Computed values

1. InAlN2 [P3m1], +3% uniaxial strain along [0001]: MACE-MPA-0 (machine-learned potential) energy relative to the unstrained cell 9.407 meV/atom, uniaxial stress, positive in tension 7.736 GPa
2. trigonal LaYO3 [P3m1, No. 156], uniaxially strained by +2.4% along [1-100], zero transverse strain: LDA energy relative to the unstrained cell 6.004 meV/atom, uniaxial stress, positive in tension 5.434 GPa
3. Ti4C3 [R3m], +2% uniaxial strain along [0001]: MACE-MPA-0 (machine-learned potential) energy relative to the unstrained cell 3.616 meV/atom, uniaxial stress, positive in tension 4.815 GPa
4. orthorhombic ZrTiO4 [Cmmm, No. 65], [100], [010] shear strain component = +1.5%: PBEsol energy relative to the unstrained cell 0.325 meV/atom, shear stress 0.614 GPa
5. MgCdZnO3 [P-3m1], -1% biaxial strain in the (11-20) plane: SevenNet-l3i5 (machine-learned potential) energy relative to the unstrained cell 1.724 meV/atom, mean in-plane stress, positive in tension -2.503 GPa
6. rhombohedral Zn2SeTe [R3m, No. 160], (0001)-plane biaxial strain: -1%: Stillinger-Weber (force field) energy relative to the unstrained cell 2.644 meV/atom, mean in-plane stress, positive in tension -1.701 GPa
7. rhombohedral MnSnO3 [R3c, No. 161], under biaxial strain of -4.5% in the (0001) plane, other dimensions fixed: rigid-ion Morse (force field) energy relative to the unstrained cell 65.00 meV/atom, mean in-plane stress, positive in tension -21.68 GPa
8. tetragonal Hf2SnSiO8 [I-4m2, No. 119], under biaxial strain of +2% in the (001) plane, other dimensions fixed: MACE-MPA-0 (machine-learned potential) energy relative to the unstrained cell 12.08 meV/atom, mean in-plane stress, positive in tension 7.476 GPa
9. CoNi3 [R-3m], +1.5% biaxial strain in the (0001) plane: PET-OMat-S (machine-learned potential) energy relative to the unstrained cell 6.117 meV/atom, mean in-plane stress, positive in tension 5.855 GPa
10. tetragonal In2Ga5N7 [I-4m2, No. 119], under biaxial strain of +1.6% in the (001) plane, other dimensions fixed: SevenNet-0+D3(BJ) (machine-learned potential) energy relative to the unstrained cell 6.839 meV/atom, mean in-plane stress, positive in tension 5.248 GPa
11. trigonal WMoN2 [P3m1, No. 156], (0001)-plane biaxial strain: -1.5%: PET-MAD-S 1.6 (machine-learned potential) energy relative to the unstrained cell 2.943 meV/atom, mean in-plane stress, positive in tension -2.717 GPa
12. triclinic PdPtSe4O10 [P-1, No. 2], +2.4% axial strain in the [001] direction: rVV10 energy relative to the unstrained cell 0.731 meV/atom, uniaxial stress, positive in tension 0.666 GPa